Calculated properties

At the GGA-PBEsol level, a neutral vanadium-site vacancy (v_V) (12-fold site) in V₅Cr in P6₃/mmc (36-atom cell) shows a near-Fermi-level density of states (DOS, window half-width ≈ 0.4 eV) of 0.899 states/eV per atom.